Computed values

Q: What does ωB97X-D3(BJ) give for gaseous RuH(CO)2⁻ (singlet, anion of: dicarbonylhydridoruthenium)?
A: The E_ZPE is 0.587 eV, the lowest harmonic vibrational wavenumber is 102 cm⁻¹ and the highest harmonic frequency is 2001 cm⁻¹.

Q: What does ωB97X-D3(BJ) give for gaseous Zr(tBu)Cl3⁻ (doublet, anion of: (tert-butyl)trichlorozirconium)?
A: The E_ZPE is 3.338 eV.

Q: What does ωB97X-D3(BJ) give for gaseous TaH⁺ (quartet, cation of: tantalum monohydride)?
A: The E_ZPE is 0.123 eV and the vibrational constant ωe is 1977 cm⁻¹.

Task: estimate the ωB97X-D3(BJ) result for gaseous BiBr2⁺ (singlet, cation of: bismuth dibromide).
Answer: E_ZPE 0.040 eV